Simulation summary

amorphous SiO2 film surface with an areal OH density of 4.1/nm², reaction [C4H10O2Si]H* + MoCl5 → [C4H10O2Si]MoCl4* + HCl at a full inhibitor layer of butyltrihydroxysilane (bound by Si(nBu)(OH)3 + H* → SiC4H11O2* + H2O; 2.8 per nm²), simulation cell cross-section 1.45 nm² by HSE06-D3(BJ)//r2SCAN+rVV10 (remark: not checked against measurements; an unconfirmed saddle; one patch of a glass that a learned potential made; the slab has a lower form) => transition-state level, with the zero of energy at the separated reactants -0.07 eV, activation barrier relative to the adsorbed state 1.06 eV